Calculated properties

r²SCAN predicts that interstitial P in Ta2N [P-31m] (P takes a site of N and pushes that atom out, under 1 bar of P2, if no compound forms) (remark: not checked against measurements; the lowest interstitial has a host atom off its site, which may take a high barrier to reach; in the undisturbed crystal it would dissolve less, bind to vacancies more strongly and perhaps move faster) has a log10 of the equilibrium concentration of dissolved P in atoms per host atom at 100 °C of -24.0, a log10 of the equilibrium concentration of dissolved P in atoms per host atom at 400 °C of -15.5 and a log10 of the equilibrium concentration of dissolved P in atoms per host atom at 800 °C of -11.6.
ωB97M-V//ωB97X-D3(BJ) predicts that the gas-phase abstraction SnCl2 + GeH3 → SnCl + GeH3Cl has a κ_Eckart (highest TS, 100 °C) of 1, a κ_Eckart (highest TS, 200 °C) of 1, a κ_Eckart (highest TS, 300 °C) of 1 and a κ_Eckart (highest TS, 400 °C) of 1.